Simulation summary

According to r2SCAN meta-GGA, orthorhombic Li2H4O2BrI in Pmm2 (-1% uniaxial deformation along [001]) has a strain energy per atom of 0.137 meV/atom and a uniaxial normal stress (compression negative) of -0.313 GPa. According to MACE-MPA-0 (machine-learned potential), trigonal Sn2Ge3C in P3m1 ((10-10) biaxial strain, ε = +1.2%) has a strain energy per atom of 1.992 meV/atom and a mean biaxial stress (tension positive) of 1.161 GPa. At the PET-OMAD-S (machine-learned potential) level, cubic ScZrW4 in F-43m ((111) biaxial strain, ε = -1.5%) shows a strain energy per atom of 8.416 meV/atom and a mean biaxial stress (tension positive) of -5.065 GPa. According to r2SCAN meta-GGA, monoclinic Zn5S2SeTe2 in Cm ((001) biaxial strain, ε = -2%) has a strain energy per atom of 6.010 meV/atom and a mean biaxial stress (tension positive) of -2.083 GPa. According to MEAM (force field), fcc silver (+2% uniaxial deformation along [110]) has a strain energy per atom of 1.698 meV/atom and a uniaxial normal stress (compression negative) of 1.523 GPa. According to r2SCAN+rVV10, monoclinic ordered Sn0.75Ge0.25Se in Pm (-0.75% uniaxial deformation along [010]) has a strain energy per atom of 0.237 meV/atom and a uniaxial normal stress (compression negative) of -0.381 GPa. At the r2SCAN meta-GGA level, 4H-zinc sulphide in P6_3mc (uniaxial ε_[0001] = +1%, ε⊥ = 0) shows a strain energy per atom of 0.764 meV/atom and a uniaxial normal stress (compression negative) of 1.461 GPa. According to DFT-LDA, tetragonal Al2NP in P-4m2 (-1.6% uniaxial deformation along [100]) has a strain energy per atom of 1.462 meV/atom, a uniaxial normal stress (compression negative) of -1.987 GPa, an intraband plasma frequency ωp (isotropic average) of 1.918 eV and a directionally averaged resistivity–mean free path product of 62.44 10⁻¹⁶ Ω m². At the DFT (PBEsol) level, trigonal Na2PdC2 in P-3m1 (-3.6% uniaxial deformation along [0001]) shows a strain energy per atom of 30.84 meV/atom and a uniaxial normal stress (compression negative) of -16.08 GPa. At the DFT (PBEsol) level, half-Heusler HfPdSn in F-43m ((111) in-plane biaxial strain of +2.4%, no out-of-plane cell relaxation) shows a strain energy per atom of 21.88 meV/atom and a mean biaxial stress (tension positive) of 6.843 GPa. According to DFT (PBEsol), Mg2SiO4 in P-3m1 (+3.6% uniaxial strain along [11-20]) has a strain energy per atom of 5.095 meV/atom and a uniaxial normal stress (compression negative) of 4.165 GPa. At the r2SCAN meta-GGA level, tetragonal MgZnSn2As4 in I-4 ((100) biaxial strain, ε = +1%) shows a strain energy per atom of 1.298 meV/atom and a mean biaxial stress (tension positive) of 0.775 GPa. At the GFN1-xTB (tight binding) level, cubic indium nitride (-2.4% uniaxial deformation along [111]) shows a strain energy per atom of 2.919 meV/atom and a uniaxial normal stress (compression negative) of -2.249 GPa. At the DFT-LDA level, tetragonal BaAg2SiSe4 in I-42m ((001) biaxial strain, ε = +1.5%) shows a strain energy per atom of 3.264 meV/atom and a mean biaxial stress (tension positive) of 1.435 GPa. At the PET-OMat-S (machine-learned potential) level, orthorhombic Cs2KNaOI2 in Immm ((001) biaxial strain, ε = +1.2%) shows a strain energy per atom of 1.199 meV/atom and a mean biaxial stress (tension positive) of 0.394 GPa. At the CHGNet 0.3.0+D3(BJ) (machine-learned potential) level, delta-gallium selenide (uniaxial ε_[11-20] = +2%, ε⊥ = 0) shows a strain energy per atom of 2.012 meV/atom and a uniaxial normal stress (compression negative) of 1.103 GPa.